At the DFT (r2SCAN) level, the (010) orthorhombic CrAs2 surface in Cmc21 (17.0 Å thick film) shows a surface energy of 0.91 J m⁻².
At the PET-OMat-S (machine-learned potential) level, the (110) orthorhombic ordered Hf1.5Zr0.5Co surface in Pmc21 (11.4 Å thick film) shows a surface energy of 1.80 J m⁻².
According to HSEsol, the (110) surface of Mg3La4Y in P4/mmm (13.6 Å film) (remark: doubtful: it includes the strain energy of another functional's geometry) has a surface energy of 0.87 J m⁻².
At the DFT (r2SCAN) level, the (001) surface of PdSbF6 in Fm-3m (4.2 Å film) shows a surface energy of 0.09 J m⁻².
At the r2SCAN+SOC level, the (110) monoclinic Tl2Pb2Se3 surface in C2/m (4.1 Å thick film) (remark: doubtful: it includes the strain energy of another functional's geometry) shows a surface energy of 0.23 J m⁻².
At the DFT (r2SCAN) level, the (10-10) hexagonal Sc2Ni3Si surface in P63/mmc (12.8 Å thick film) shows a surface energy of 1.99 J m⁻².
According to MACE-MPA-0+D3(BJ) (machine-learned potential), the (101) tetragonal ScCuOS surface in P4/nmm (13.2 Å thick film) has a surface energy of 1.07 J m⁻².
According to DFT (PBEsol), the (110) orthorhombic BaYAgSe3 surface in Cmcm (12.1 Å thick film) has a surface energy of 0.63 J m⁻².
According to LAK, the (110) surface of BeSiSb2 in I-42d (10.2 Å film) (remark: doubtful: it includes the strain energy of another functional's geometry) has a surface energy of 0.85 J m⁻².
According to DFT (r2SCAN), the (010) surface of Ta3Mo in P21/m (9.2 Å film) has a surface energy of 2.68 J m⁻².
According to HISS+SOC, the (001) surface of GaNbO4 in P2/c (12.4 Å film) (remark: doubtful: it includes the strain energy of another functional's geometry) has a surface energy of 1.46 J m⁻².
According to DFT (PBEsol), the (10-11) rhombohedral Ni6Zn8Ga surface in R-3 (11.1 Å thick film) has a surface energy of 1.58 J m⁻².
According to MEAM (force field), the (311) L12 FePd3 surface in Pm-3m (4.6 Å thick film) has a surface energy of 2.00 J m⁻².
According to PET-OMat-S (machine-learned potential), the (110) surface of TiNbMnRu in P4mm (10.7 Å film) has a surface energy of 2.46 J m⁻².
According to DFT (PBEsol), the (100) surface of MgLaSn in P4/nmm (18.4 Å film) has a surface energy of 1.02 J m⁻².
At the DFT (r2SCAN) level, the (001) surface of NiCuAl in Cmcm (7.6 Å film) shows a surface energy of 2.03 J m⁻².
According to r2SCAN+rVV10, the (10-10) hexagonal La3RuIn surface in P63/mmc (13.0 Å thick film) has a surface energy of 0.81 J m⁻².
At the vdW-DF2 level, the (001) monoclinic PdAuBi4 surface in P21/c (10.2 Å thick film) (remark: doubtful: it includes the strain energy of another functional's geometry) shows a surface energy of 0.38 J m⁻².
According to DFT (r2SCAN), the (001) monoclinic Co2PtNi8 surface in C2/m (10.7 Å thick film) has a surface energy of 2.68 J m⁻².
At the TM level, the (010) surface of SrPt2InSb in P21/m (6.8 Å film) (remark: doubtful: it includes the strain energy of another functional's geometry) shows a surface energy of 1.06 J m⁻².
According to r2SCAN+SOC, the (100) tetragonal HfTi2Si2 surface in P4/mbm (6.9 Å thick film) has a surface energy of 2.52 J m⁻².
According to N12, the (10-10) surface of MgAu2AgAl2 in P-3m1 (11.6 Å film) has a surface energy of 1.30 J m⁻².
At the EAM (force field) level, the (110) surface of Pd8Cu in I4/mmm (17.3 Å film) shows a surface energy of 1.67 J m⁻².
According to r2SCAN+D3(BJ), the (11-20) trigonal MgZn2O3 surface in P-3m1 (7.5 Å thick film) has a surface energy of 2.28 J m⁻².